Simulation summary

| formula | symmetry | functional | result |
|---|---|---|---|
| CsRbReS4 | P21/m | HSE | theoretical Eg 0.69 eV |
| Mg3Zn3Ga8 | Immm, #71 | r²SCAN | theoretical Eg 0.00 eV |
| V4Si2N | Pbam, #55 | r²SCAN | enthalpy of formation -0.79 eV/atom |
| Ba2Sc2O5 | Pnma, #62 | r²SCAN | effective mass of holes in the a direction 0.62 m0; hole eff. mass (c direction) 1.4 m0; mh* along b 42 m0 |
| Tm3Ni13B2 | P6/mmm, #191 | r²SCAN | highest spin magnetic moment μ_spin in any atom-centred sphere with 4f moments left out 0.50 Bohr magnetons |
| GaCr3HfSe8 | R3m, #160 | r²SCAN | compression modulus 56 GPa |
| RbKNa2Br4 | P2/m, #10 | r2SCAN+rVV10 | electron effective mass 0.36 m0 |
| BaCa2F8 | C2/m | r2SCAN shifted to the HSE06 gap | direct absorption onset at α = 1 μm⁻¹ 2.90 eV; theoretical excess of the optical onset over the energy gap 0.07 eV; direct absorption onset at α = 10 μm⁻¹ 2.94 eV; direct absorption coefficient at 589 nm 0.00 per μm; ideal solar cell efficiency η (thickness L = 0.5 μm, direct absorption) 5.6 % |
| C8H24N7Ta | C2/m | r2SCAN+rVV10 | enthalpy of formation -0.15 eV/atom |
| CaPd2InGa | P4/nmm, #129 | r²SCAN | real part of the relative permittivity at 633 nm -13; ε″(633 nm) 10 |
| LuBiO4 | I4_1/a, #88 | r²SCAN | average atomic basin volume of lutetium from Bader analysis 11.4 Å3; average atomic basin volume of bismuth from Bader analysis 13.3 Å3; average atomic basin volume of oxygen from Bader analysis 12.9 Å3 |
| Cs2O | P-3m1 | r2SCAN+rVV10 shifted to the HSE06 gap | refractive index in the long-wavelength limit 2.01; high-frequency relative permittivity 4.03; index of refraction at 589 nm 2.15; optical birefringence (λ → ∞) 0.007; birefringence value (Δn) at λ = 589 nm 0.009; direct absorption onset at α = 1 μm⁻¹ 2.81 eV |
| Ti2Ni3Ir3 | Pmmm, #47 | r²SCAN | elastic stiffness constant C11 374 GPa; elastic stiffness constant C12 207 GPa; elastic stiffness constant C13 195 GPa; elastic stiffness constant C22 399 GPa; elastic stiffness constant C23 178 GPa; elastic stiffness constant C33 378 GPa |
| NiPd3Pt4 | C2/m, #12 | r²SCAN | plasma frequency 4.87 eV; RMS Fermi velocity 3.24 ×10⁵ m/s; ρλ 8.20 ×10⁻¹⁶ Ω m²; smallest principal plasma frequency 4.41 eV; largest principal value of ωp 5.19 eV; ρλ along the most favorable axis 7.26 ×10⁻¹⁶ Ω m² |
| NaBiGeS3 | P2_1/m, #11 | r2SCAN+rVV10 shifted to the HSE06 gap | refractive index at 589 nm for light polarized at 19° to a 2.86; n (λ = 589 nm, E at 35° to c) 3.08; refractive index along the b axis at 589 nm 4.20 |
| Hf2TiC2 | Pmmn | r²SCAN | Hf 5d partial density of states at the Fermi level per eV per Hf atom 0.30; Ti 3d partial density of states at the Fermi level per eV per Ti atom 1.09; C 2p partial density of states at the Fermi level per eV per C atom 0.068 |
| Cs2Mg2S3 | C2/m, #12 | r2SCAN+rVV10 | electron effective mass 0.35 m0 |
| CaMgZn | P2_1/c, #14 | r²SCAN | calcium electric field gradient (Vzz) -1.45 ×10²¹ V/m²; EFG asymmetry parameter η at the Ca site 0.77; size of the Ca NMR quadrupolar coupling CQ 1.43 MHz; highest ν_NQR(Ca) 0.287 MHz; magnesium electric field gradient (Vzz) -1.06 ×10²¹ V/m²; EFG asymmetry parameter η at the Mg site 0.93 |
| SrInAlTe4 | P4/nbm, #125 | r2SCAN+rVV10 shifted to the HSE06 gap | refractive index in the long-wavelength limit 2.75; high-frequency relative permittivity 7.57; index of refraction at 589 nm 3.26; optical birefringence (λ → ∞) 0.313; birefringence value (Δn) at λ = 589 nm 0.402; direct absorption onset at α = 1 μm⁻¹ 1.81 eV |
| Sc5Zn4In | P4/mmm, #123 | r²SCAN | plasma frequency 3.27 eV; RMS Fermi velocity 3.51 ×10⁵ m/s; ρλ 17.9 ×10⁻¹⁶ Ω m²; smallest principal plasma frequency 2.01 eV; largest principal value of ωp 3.75 eV; ρλ along the most favorable axis 14.1 ×10⁻¹⁶ Ω m² |
| trirutile-type Li2GeF6 | - | r²SCAN | size of the Ge NMR quadrupolar coupling CQ 6.77 MHz; highest ν_NQR(Ge) 1.13 MHz |
| La4Zn3Si | P4/mmm, #123 | r²SCAN | avg. Bader charge (La) 1.17 e; avg. Bader charge (Zn) -1.05 e; avg. Bader charge (Si) -1.55 e |
| Cs2Cu2Te3 | P-1, #2 | r2SCAN+rVV10 | convex hull distance ΔE_hull 71 meV atom⁻¹; E_coh 3.09 eV/atom; ρ 5.71 g/cm3; ΔHf (incl. SOC) -0.614 eV/atom |
| Ba3Cr2S6 | R-3c | r²SCAN | shear modulus G 32.9 GPa; modulus of elasticity in tension 83.2 GPa; lateral contraction ratio ν 0.26; ρ 4.48 g/cm3; modulus of hydrostatic compression 58.3 GPa; universal anisotropy index A^U 0.27 |
| Ga(NH3)3F3 | P2_1/c, #14 | r2SCAN+rVV10 | gallium 4s occupation number per atom 0.6; Ga 4s-band center vs. VBM (occupied states) -5.46 eV; gallium 4p occupation number per atom 0.7; Ga 4p-band center vs. VBM (occupied states) -3.05 eV; nitrogen 2p occupation number per atom 4.3; N 2p-band center vs. VBM (occupied states) -4.25 eV |
| KAc(CN2)2 | I422 | r2SCAN with spin–orbit coupling | valence-band spin splitting 51 meV; conduction-band spin splitting 49 meV; conduction-band spin-splitting coefficient α 0.31 eV Å |
| BaGeTeO6 | P-6c2, #188 | r2SCAN shifted to the HSE06 gap | ordinary-ray index of refraction at a wavelength of 589 nm 1.82; index of refraction along c at a wavelength of 589 nm 1.80 |
| Na3B7O12 | P-1, #2 | r2SCAN shifted to the HSE06 gap | direct absorption onset at α = 1 μm⁻¹ 7.44 eV; theoretical excess of the optical onset over the energy gap 0.72 eV; direct absorption onset at α = 10 μm⁻¹ 8.61 eV; direct absorption coefficient at 589 nm 0.00 per μm; ideal solar cell efficiency η (thickness L = 0.5 μm, direct absorption) 0.0 % |
| Ca2Al7 | R-3m, #166 | r²SCAN | elastic stiffness constant C11 106 GPa; elastic stiffness constant C12 35.7 GPa; elastic stiffness constant C13 44.4 GPa; elastic stiffness constant C33 124 GPa; elastic stiffness constant C44 31.1 GPa; elastic stiffness constant C14 -3.8 GPa |
| K3BN2 | R-3c, #167 | r²SCAN | me* in the ab plane 0.46 m0; electron effective mass along [001] 0.52 m0 |
| Ni3VSb2(PO4)6 | R3 | r2SCAN+U | avg. Bader charge (Ni) 1.47 e; avg. Bader charge (V) 2.48 e; avg. Bader charge (Sb) 2.27 e; avg. Bader charge (P) 3.88 e; avg. Bader charge (O) -1.45 e |
| TiVMoAl | F-43m, #216 | r²SCAN | elastic stiffness constant C11 224 GPa; elastic stiffness constant C12 123 GPa; elastic stiffness constant C44 89.4 GPa |